First-principles data

Q: What does r2SCAN give for Se substituting for Sb in Sc2Ni2BiSb [R3m] (14.3% Se)?
A: The unit-cell parameter a is 4.334 Å, the unit-cell edge length c is 21.28 Å, the average distance from the impurity site to the 4 nearest atoms is 2.606 Å and the lattice volume change on a per-atom basis is -0.736 %.

Task: estimate the mTASK result for a neutral magnesium antisite on the scandium site (Mg$_{\mathrm{Sc}}$) (site 1 of 2) in MgSc$_2$GeO$_6$ [R3, #146] (40 atoms/cell).
Answer: total magnetization of the cell 1 μ_B and maximum local spin moment 0.139 μ_B

Q: What does r2SCAN give for Ba$_2$As [Fm$\bar{3}$m, #225]?
A: The ΔE$_f$ is -1.11 eV per atom.

Task: estimate the r²SCAN+rVV10 result for Ti2MnRh2AuAlGa [I212121].
Answer: ΔE$_f$ -0.67 eV per atom